Compound & Space group & Functional & Remark & Energy relative to the Cm structure [meV/atom] \\
\hline
2H-Si0.5Ge0.5 & - & revPBE & doubtful: it includes the strain energy of another functional's geometry & 21.75 \\
2H-SiC & P63mc & GFN1-xTB (tight binding) & - & -643.0 \\